Simulation summary

Q: What does r2SCAN+rVV10 give for atomic H adsorbed on amorphous Al2O3 with 7.2 F per nm² (coverage 0.90 per nm²) (remark: not checked against measurements; one small patch, and a learned potential made the glass; the surface is metastable, as it has a lower form)?
A: The E_ads (negative for stable adsorption) is -0.88 eV and the adsorption energy with respect to 1/2 H2(g) is 1.45 eV.

Task: estimate the r2SCAN+rVV10//rev-vdW-DF2 result for AlH(CH3)I adsorbate on Al3Ti(110), Al-terminated (remark: the same calculation in rev-vdW-DF2 missed its lab check).
Answer: adsorption energy (negative values indicate binding) -2.10 eV and formation energy taking Al(s), CH4(g), HI(g) and H2(g) as the reference states -1.94 eV

Task: estimate the r2SCAN+rVV10//rev-vdW-DF2 result for N2 on Rh(111) with 7.0 preadsorbed Cl atoms per nm² (1.01 nm² cell) (remark: the same calculation in rev-vdW-DF2 missed its lab check on clean surfaces; the slab's lower magnetic state isn't used).
Answer: adsorption energy (negative values indicate binding) -0.12 eV

Q: What does rev-vdW-DF2//r2SCAN+rVV10 give for Ta(NtBu)(NEt2)3 adsorbed on hydroxylated monoclinic HfO2(-111), with 2.3 terminal OH, 2.3 bridging OH and 2.3 H2O per nm² (coverage 0.57 per nm², intact) (remark: not checked against measurements)?
A: The E_ads (negative for stable adsorption) is -1.10 eV.

Task: estimate the rev-vdW-DF2 result for N2 adsorbed on Ru(10-11) (remark: this method missed its lab check).
Answer: adsorption energy (negative values indicate binding) -0.94 eV and energy of formation from NH3(g) and H2(g) 0.75 eV

Q: What does rev-vdW-DF2//r2SCAN+rVV10 give for HNMe2 adsorbed on bare monoclinic ZrO2(-111) (coverage 0.75 per nm², intact)?
A: The E_ads (negative for stable adsorption) is -1.42 eV.

Task: estimate the r2SCAN+rVV10 result for N2O/Ge(100)-p(2×2), clean surface with buckled dimers (coverage 0.78 per nm², intact) (remark: this method missed its lab check; at best metastable, as a reacted form is lower in r2SCAN+rVV10).
Answer: E_ads (negative for stable adsorption) -0.27 eV

Task: estimate the optB88-vdW//rev-vdW-DF2 result for NH3 adsorbed on a (111) iridium surface already carrying 1.9 acetylacetonate groups per square nanometer (1.61 nm² cell, acac: acetylacetonate) (remark: the same calculation in rev-vdW-DF2 missed its lab check on clean surfaces).
Answer: adsorption energy (negative values indicate binding) -1.40 eV